{"compound": "rutile (TiO2)", "method": "PBEsol", "theoretical direct band gap [eV]": 1.831, "lab value": "smallest direct gap 3.2 eV (rutile)"}
{"compound": "ordered Sn0.5Si0.5O2", "space_group": "Cmmm, no. 65", "method": "PBE", "volumetric mass density [g/cc]": 5.711, "⟨d_NN⟩ [angstrom]": 1.858, "lattice constant a [angstrom]": 6.331, "b-axis lattice constant [angstrom]": 6.503, "c-axis length [angstrom]": 2.978, "⟨d⟩ from the Si site to its 6 NNs [angstrom]": 1.850}